Calculated properties

r2SCAN+U+rVV10 gives NaMnInBr4 (space group P21/m) a max. atomic-sphere spin moment m$_{s}$ of 4.39 μ_B. r2SCAN predicts that MgNi2Pt9 (space group P4/mmm) has a max. atomic-sphere spin moment m$_{s}$ of 1.03 μ_B.